DFT results

CsCuSe4 (P212121) by r2SCAN + SOC → energy separation of the spin-split valence bands 29 meV, conduction-electron spin splitting 0.00 meV
Ag2HgCl2F2 (C2/m) by r2SCAN + SOC → energy separation of the spin-split valence bands 0.00 meV, α (VB spin splitting) 0.00 eV Å, conduction-electron spin splitting 0.00 meV, CB spin-splitting coefficient α 0.00 eV Å
C6H12N2O7P2 (P-1) by r2SCAN + SOC → energy separation of the spin-split valence bands 0.00 meV, α (VB spin splitting) 0.00 eV Å, conduction-electron spin splitting 0.00 meV, CB spin-splitting coefficient α 0.00 eV Å
TiNF (Pmmn) by r2SCAN + SOC → energy separation of the spin-split valence bands 0.00 meV, α (VB spin splitting) 0.00 eV Å, conduction-electron spin splitting 0.00 meV, CB spin-splitting coefficient α 0.00 eV Å
YAg2InO4 (P-3m1) by r2SCAN + SOC → energy separation of the spin-split valence bands 0.00 meV, α (VB spin splitting) 0.00 eV Å, conduction-electron spin splitting 0.00 meV, CB spin-splitting coefficient α 0.00 eV Å
NaGaSn2F8 (P-1) by r2SCAN + SOC → energy separation of the spin-split valence bands 0.00 meV, α (VB spin splitting) 0.00 eV Å, conduction-electron spin splitting 0.00 meV, CB spin-splitting coefficient α 0.00 eV Å
C4H7N3O2 (P21/c) by r2SCAN + SOC → energy separation of the spin-split valence bands 0.00 meV, α (VB spin splitting) 0.00 eV Å, conduction-electron spin splitting 0.00 meV, CB spin-splitting coefficient α 0.00 eV Å
CsKPdCl6 (P312) by r2SCAN + SOC → energy separation of the spin-split valence bands 0.00 meV, conduction-electron spin splitting 4 meV
Sr2CuGaO3S (P4/nmm) by r2SCAN + SOC → energy separation of the spin-split valence bands 0.00 meV, α (VB spin splitting) 0.00 eV Å, conduction-electron spin splitting 0.00 meV, CB spin-splitting coefficient α 0.00 eV Å
Cs2TlTaO4 (Imm2) by r2SCAN + SOC → energy separation of the spin-split valence bands 27 meV, conduction-electron spin splitting 24 meV
Zn4Se3S (R3m) by r2SCAN + SOC → energy separation of the spin-split valence bands 0.00 meV, conduction-electron spin splitting 0.00 meV
C15H14BrNO2 (P-1) by r2SCAN + SOC → energy separation of the spin-split valence bands 0.00 meV, α (VB spin splitting) 0.00 eV Å, conduction-electron spin splitting 0.00 meV, CB spin-splitting coefficient α 0.00 eV Å